r2SCAN+rVV10 gives single-layer GaInS2Se with the α-In2Se3 structure, layer sequence S–Ga–Se–In–S from the bottom (polar form: 4-fold metal down, uniform switching, fixed cell, starting 4-fold down and 6-fold up, s = path length over all atoms) (remark: not checked against measurements) a ΔV at s = 4.38 Å (vacuum above minus vacuum below) of 1.26 V.